Y4SiSeS2 (P2/m, #10), neutral vacant sulfur site (VS) (site 1 of 2), 32-site supercell, all Δμ = 0 relative to the elemental phases by PBEsol -> ΔE_f 4.6 eV